First-principles data

formula  symmetry  case  functional  result
Sr6N2BiSb  No. 225  neutral nitrogen vacancy, 30-atom host supercell, chemical potentials taken from the elemental phases  MACE-MPA-0 (machine-learned potential)  defect formation enthalpy ΔHf 2.21 eV
La2Au4Ga3Si  C222  In substituting for Au (site 1 of 3), 1 in 12  HSE06  ΔE_sub 0.17 eV